DFT results

compound, space group, method, bulk modulus B [GPa], observed
rhombohedral Zn3Al2Te6, "R3, no. 146", r2SCAN+rVV10, 39, -
cubic SrPt4Si12, "Im-3, no. 204", r2SCAN, 135, -
trigonal Co2Ni7, "P-31m, no. 162", r2SCAN, 223, -
Mn3Al2Si3O12, Ia-3d, r2SCAN+U, 179, bulk modulus 174.2 GPa (spessartine)
orthorhombic MgSb2, "Immm, no. 71", r2SCAN+rVV10, 57, -
rhombohedral AgAl4, "R-3m, no. 166", r2SCAN, 98, -
monoclinic Zr3Ga3Al, "C2/m, no. 12", r2SCAN, 120, -
monoclinic Na3Ga(HPO4)(PO4)(OH), "C2/m, no. 12", r2SCAN, 64, -
monoclinic Ca2RhGa6, "C2/m, no. 12", r2SCAN, 78, -
orthorhombic SrTb2O4, "Pnma, no. 62", r2SCAN, 117, -
YPd3Al2, P63/mmc, r2SCAN, 126, -
tetragonal ErMo2Al4, "I4/mmm, no. 139", r2SCAN, 143, -
orthorhombic Fe5Co6Ga, "Immm, no. 71", r2SCAN, 203, -
tetragonal V4W4Cr, "I4/mmm, no. 139", r2SCAN, 257, -
rhombohedral La2N, "R-3m, no. 166", r2SCAN+rVV10, 48, -
CdI2-type vanadium diiodide, "P-3m1, no. 164", r2SCAN+U+rVV10, 20, bulk modulus 27.4 GPa
In3AsSe3, Cm, r2SCAN+rVV10, 33, -
orthorhombic Ti3ZnO, "Cmcm, no. 63", r2SCAN, 159, -
tetragonal Mg4IrAu3, "P4/mmm, no. 123", r2SCAN, 105, -
tetragonal K3MnH5, "I4/mcm, no. 140", r2SCAN, 16, -
monoclinic Sr2PdAu, "P21/m, no. 11", r2SCAN, 43, -
trigonal EuMn2Sb2, "P-3m1, no. 164", r2SCAN+rVV10, 47, -
orthorhombic Y2ZnSb, "Amm2, no. 38", r2SCAN+rVV10, 73, -
orthorhombic Y2AuSe, "Cmcm, no. 63", r2SCAN, 84, -
orthorhombic La2CuZn3, "Pmm2, no. 25", r2SCAN, 59, -
monoclinic Sr2Mn(PO4)(P2O7), "P21/c, no. 14", r2SCAN+U, 68, -
orthorhombic YHfAg6, "Pmm2, no. 25", r2SCAN, 103, -
orthorhombic HoCdRhO4, "Imma, no. 74", r2SCAN, 137, -
orthorhombic Zr2Ti, "Cmcm, no. 63", r2SCAN, 100, -
triclinic Zn3Sb2(NH3)12S8·2NH3, "P-1, no. 2", r2SCAN+rVV10, 15, -
monoclinic Sb4(P2Se6)3, "P21/c, no. 14", r2SCAN+rVV10, 22, -
monoclinic Na2MgSiO4, "Pc, no. 7", r2SCAN, 80, -